First-principles data

r2SCAN run on Ba₂NiO₆Zr in Fm3̄m finished: crystallographic density D_x = 6.69 g cm⁻³, signed distance to the hull of all other phases (positive above) = 109 meV/atom, E_coh = 5.81 eV atom⁻¹
r²SCAN+rVV10 run on InLa₂Rh in Fm3̄m finished: crystallographic density D_x = 7.74 g cm⁻³, signed distance to the hull of all other phases (positive above) = 244 meV/atom, E_coh = 4.72 eV atom⁻¹, density of states at the Fermi level = 0.58 per eV per atom
r²SCAN+rVV10 run on CsCu₅S₃ in Pmma finished: magnetic moment per atom = 0.00 μ_B/atom
r²SCAN+rVV10 run on BaCu2Sb2 in P4/nmm finished: bandwidth of hyperbolic dispersion = 0.23 eV, chroma C* = 10, L* = 69, a* = -2, b* color value (+ yellow, − blue) = -10, smallest principal value of ħω_p = 2.42 eV
r2SCAN run on P₃Pd₉Si₂Sr in P6₃/mmc finished: ΔE_f = -0.63 eV atom⁻¹
r²SCAN+rVV10, averaged at 300 K run on NbHTe2 in R3m finished: avg. m_h* = 0.61 m₀
time-dependent LDA run on B₂EuNaPt₆ in P6/mmm finished: TDDFT principal electron energy-loss peak position = 29.7 eV
r²SCAN+rVV10 run on BaO₄SbSr in P1 finished: mean atomic volume = 16.5 Å^3/atom
r2SCAN run on Ge₃Lu₃Y₂ in Cmcm finished: mean atomic volume = 23.7 Å^3/atom
r²SCAN, of the electrons alone, at long wavelengths run on beta-Ga2O3 in C2/m finished: optical anisotropy Δn = 0.032, refraction index = 1.940 [measured: refractive index = 1.9 (β, approximate, near infrared)]
HSE06 run on PbCuScS3 in Cmcm finished: calculated E_g (direct) = 2.36 eV
r²SCAN+rVV10 run on LaCBr in C2/m finished: magnetic moment per atom = 0.00 μ_B/atom